DFT results

compound; space group; system; functional; remark; net magnetization [Bohr magnetons per atom]
NiSe; P63/mmc; on the lattice of NiS; PW91; -; 0.0
TaFePb2O6; P4/mmm; -; PBE+U; not the ground state; 0.5
SnCoLa2O6; Fm-3m; pressure: 5 GPa; DFT (r2SCAN); -; 0.3
Mn2Sc5B7; Cmmm; -; DFT-PBE; -; 0.0